Simulation summary

Crystal  Case  Functional  Atoms-in-molecules (AIM) charge of the reacting Cu atom at the transition state [e]  Atoms-in-molecules (AIM) charge of the reacting C atom at the transition state [e]  Atoms-in-molecules (AIM) charge of the reacting H atom at the transition state [e]
pristine Cu(111)  reaction Hf(MeCp)2Me(OMe) → C14H19HfO* + H* (by C-H scission; Hf(MeCp)2Me(OMe) = methoxo(methyl)bis(methylcyclopentadienyl)hafnium), cell footprint 1.48 nm²  r²SCAN+rVV10  0.16  -0.65  -0.13